When a nanosheet of WSSe (+2% biaxial strain in its plane) is calculated with DFT-HSE06, the calculated E_gap is 1.79 eV.
We ran HSE06@PBE on GeSi5C6 (space group P3m1) (on the lattice of SnSi5C6) and found that its calculated E_gap is 2.61 eV.